Simulation summary

Formula & Symmetry & System & Functional & Remark & Calculated VBM–CBM gap [eV] & measured \\
\hline
Mg$_{4}$Cd$_{4}$S$_{4}$Te$_{3}$Se & Imm2 & - & PBE0@PBE & - & 2.49 & - \\
HgZn3Te2Se2 & Cm & - & HSE06@PBE & - & 1.02 & - \\
In$_{2}$AlSb$_{3}$ & P3m1 & - & HSE06@PBE & - & 0.79 & - \\
ordered Ge$_{0.5}$Si$_{0.5}$O$_{2}$ & P2/c & (001) facet, 9.3 Å film & vdW-DF-C09 & - & 2.97 & - \\
CdAs & Pbca & - & HSE06@PBE & - & 0.49 & - \\
ilmenite MgTiO$_{3}$ & - & - & PBE0 & - & 6.01 & band gap = 3.7 eV (geikielite) \\
NaTiWO$_{4}$ & P3m1 & 2D form, 2 layers & HSE06 & - & 0.00 & - \\
SrSnS$_{3}$ & Pnma & (010) facet, 5.8 Å film & HSE06@PBE & - & 2.61 & - \\
LiH$_{2}$OBr & Cmcm & - & r2SCAN & - & 5.33 & - \\
AlInO3 & R3c & - & PBEsol & - & 2.40 & - \\
Ge2CO2 & I-4m2 & sheet, 1 layer & PBE+D3 & - & 1.68 & - \\
ThGeO$_{4}$ & I4$_{1}$/a & (001) facet, 14.3 Å film & r²SCAN+D3(BJ)-ATM & - & 4.55 & - \\
Sr$_{2}$HfSiO$_{6}$ & Fm$\bar{3}$m & - & HSE06@PBE & - & 6.20 & - \\
BiSbBr$_{6}$ & - & 2D form & HSE06 & - & 3.26 & - \\
Na2Au2TeSe & Amm2 & - & PBEsol & - & 0.00 & - \\
pilsenite (Bi$_{4}$Te$_{3}$) & - & (11$\bar{2}$0) facet, 6.7 Å film & HSEsol & doubtful: the step to a band edge, which was taken from another method's bands, may not hold here & 0.00 & - \\